First-principles data

| Formula | Case | Theory | Remark | Result |
|---|---|---|---|---|
| a shorted capacitor of polar (Pca21) Hf0.5Zr0.5O2 (001) on Ti-ended TiN(111) and under RuAl(110) | 8 cation planes thick, ordered alloy, rock-salt TiN and CsCl-type RuAl strained to fit the film, abrupt single-domain model, polarization counted from cubic fluorite, at the bottom electrode | spin-polarized r²SCAN+rVV10 on geometries relaxed without spin | the same calculation in r2SCAN+rVV10 missed its lab check; includes any change in the interface's bonding | change in electron Schottky barrier height on polarization reversal (P away from minus toward the electrode) 0.65 eV |
| β-Si3N4(0001) with 6.0 NH2 and 6.0 NH per nm² | C atom (in C3NiO3; bonded to O and Ni; one of 3 alike) of the adsorbed product of the step Ni(CO)4 → Ni(CO)3* + CO, coverage 0.67 per nm² | PBEsol ΔSCF on r²SCAN+rVV10 geometries | its lab check passed, but had no case like this; the product may have lower forms; less sure, as electrons probably drifted into a level that the hole pulls down | C 1s core-level binding energy (CLBE, from the surface's pre-adsorption vacuum level, aligned to one measured peak) 291.16 eV |
| amorphous multicomponent oxide with In, Ga and Zn cations in a mole ratio of 1:4:1 | O atom (of a hydroxyl; neighbours Ga at 1.92 Å (which has 5 O), Ga at 1.92 Å (5 O); H at 0.973 Å; 0.97 Å from the defect) at an O vacancy holding two H (charge +2; as one H on metal and a hydroxyl; the missing O was bonded to 2 Ga and 1 Zn; nearest metals Ga at 1.8 Å, Ga at 1.9 Å, Zn at 2.6 Å, Ga at 2.9 Å and Ga at 3.7 Å) | LAK ΔSCF on r²SCAN geometries | a learned potential made the glass; without the cell's charged background, about 0.2 eV higher per unit of positive charge | O 1s XPS binding energy shift vs. the mean over O atoms in the defect-free film 1.89 eV |
| amorphous Ga2O3 | O atom (bonded to 3 Ga; 3.12 Å from the defect) (the lower in coupling of 2 such) at an O vacancy (charge +2; the missing O was bonded to 3 Ga; nearest metals Ga at 1.7 Å, Ga at 2.0 Å, Ga at 2.8 Å, Ga at 3.3 Å and Ga at 3.3 Å) | HSE06 on r²SCAN geometries | such values missed their lab check; a learned potential made the glass; includes a lasting rearrangement of the glass | oxygen-17 quadrupolar coupling C_Q 4.00 MHz |
| hydroxylated α-Al2O3(0001) surface (15.3 bridging OH nm⁻²) | reaction O-H* + NiCp2 → O-Ni(C5H5)* + CpH (first ligand exchange), 1.37 nm² cell | ωB97M-V//r²SCAN+rVV10 | r2SCAN+rVV10 missed its lab check on barriers | forward reaction barrier from the adsorbed state 1.92 eV; transition-state energy relative to the separated reactants 1.10 eV; reverse barrier relative to an intermediate state 1.21 eV; overall barrier height, largest energy difference between any state and a later, higher one, counting desorption 1.92 eV |
| the reaction Hf(NH2)F4* → Hf(HF)(NH)F3* on Hf/N-terminated HfN(100) | - | harmonic transition-state theory on RPBE//rev-vdW-DF2 | - | log10 of the rate constant of the forward reaction in s⁻¹ at 200 °C -12.5; log10 of the rate constant of the forward reaction in s⁻¹ at 300 °C -7.9; log10 of the rate constant of the forward reaction in s⁻¹ at 400 °C -4.7; log10 k_r (s⁻¹) for the reverse reaction at 300 °C 11.7 |
| the reaction Ru(Me-amd)2(CO)2* + O* → Ru(CH3NC(CH3)NCH2)(Me-amd)(CO)2* + OH* on Ru(0001) precovered with 5.0 O per nm² | 1.59 nm² cell, Me-amd: N,N'-dimethylacetamidinate | harmonic transition-state theory on rev-vdW-DF2 | this method missed its lab check on clean surfaces' barriers; may be too fast, as any rise to the separated fragments isn't counted | log10 of the forward reaction rate per site in s⁻¹ at unit coverages and 200 °C -1.3; log10 of the forward reaction rate per site in s⁻¹ at unit coverages and 300 °C 1.1; log10 of the forward reaction rate per site in s⁻¹ at unit coverages and 400 °C 2.8 |
| one H atom filling a monovacancy 2.2 Å beneath the Ti(0001) surface | H sits at the side of the vacancy, whose formation is included | RPBE on rescaled rev-vdW-DF2 geometries | the same calculation in rev-vdW-DF2 missed its lab check on pure metals; magnetic, but relaxed without spin; a whole plane shifted sideways, so it may depend on the slab's size; metastable, as a structure with a displaced host atom lies over 1 eV lower | E_subst(H_Ti) relative to ½ H2(g) and Ti(s) 1.42 eV; E_segr from a like site at 4.5 Å depth to this site (negative if exothermic) -0.05 eV |
| substrate-free ZrO2 film with a thickness of 6 cation layers, cut parallel to the (111) plane of the polar Pca21 crystal | polar axis c, with 1 × (OH⁻ added on the positive face and H⁺ added on the negative face), doped with 2 Al for Zr and 1 O vacancy per 46 Å² cell, dopants in the middle layers | LDA on r²SCAN+rVV10 geometries | not checked against measurements | dissolution energy of α-Al₂O₃ in the host, with monoclinic ZrO2 expelled 1.303 eV per Al |
| gaseous GeCl2(py) | name: dichloro(pyridine)germanium | binary-encounter-Bethe (BEB) theory on G0W0 levels//ωB97X-D3(BJ) | not checked against measurements | total electron-impact ionization cross section at 10 eV 0.246 Å²; total electron-impact ionization cross section at 12 eV 1.53 Å²; total electron-impact ionization cross section at 15 eV 4.74 Å²; total electron-impact ionization cross section at 20 eV 10.1 Å²; total electron-impact ionization cross section at 30 eV 17.5 Å²; total electron-impact ionization cross section at 50 eV 23.2 Å² |
| bare amorphous HfO2 surface | ligand transfer O* + BF3 → O-BF2* + F*, which hands F to a top Hf atom (originally bonded to 5 O), 1.19 nm² cell | r²SCAN+rVV10 | a ligand has nearly transferred in the adsorbed state; one patch of a glass that a learned potential made | ZPE contribution to the adsorption energy of the unreacted adsorbed state 0.03 eV |
| (001)-oriented polar orthorhombic ZrO2 (space group Pca2_1) between short-circuited (110)-oriented tungsten electrodes | 8 cation planes thick, bcc W strained to fit the film, abrupt single-domain model, polarization counted from cubic fluorite, with 1/2 O added for each outermost cation at its top interface, polarized away from the top interface | r²SCAN+rVV10 | not checked against measurements; includes any change in the interface's reconstruction | energy relative to the stoichiometric interface (O2 reference at 0 K, uncorrected) -4.19 eV per O added |
| gaseous Cr(CO)4(PH3) | name: tetracarbonyl(phosphine)chromium | r²SCAN-D4//ωB97X-D3(BJ) | not checked against measurements | VEA 1.64 eV; adiabatic electron affinity EA_ad 1.97 eV; VDE of the anion 2.19 eV |
| a-ZnSnO3 | reaction Sn-O + H2 → Sn-H + H-O of one molecule with one Sn-O bond, at one 2.09 Å bond picked as typical, with the attacked Sn bonded to 6 O, and the leaving O to 2 Sn and 1 Zn at angles of 98° and 108° to the bond | r²SCAN+rVV10 | a learned potential made the glass; reducing the cations instead may be far more favourable | calculated Γ-point band gap of the cell at the transition state 1.32 eV; calculated supercell band gap at Γ in the product state 1.32 eV |
| bare Al(111) | Ti atom (in Cl3Ti; bonded to 3 Cl, and to 4 Al of the surface) of the adsorbed product of the step TiCl4 → TiCl3* + Cl*, coverage 0.91 per nm² | RPBE ΔSCF on r²SCAN+rVV10 geometries | its lab check passed, but had no case like this; its calibration, in a metal, may not carry over; the product may have lower forms; less sure for a transition metal in a compound | Ti 2p3/2 BE (vs. E_F, one-point calibration to experiment) 454.22 eV |
| bare rutile TiO2(110) | ordered monolayer of the carboxylic acid C7HF5O2 (R-COOH → RCOO* + H*, R = pentafluorophenyl, H* on a surface anion), 3.49 molecules per nm², 2 per cell | rev-vdW-DF2 | not checked against measurements; sensitive to the slab's thickness | reaction energy per molecule relative to the uncoated surface and gas-phase molecules (negative = favorable) -2.00 eV; energy change per unit area on reaction of the gas with the uncoated surface (negative if energy is released) -7.0 eV/nm² |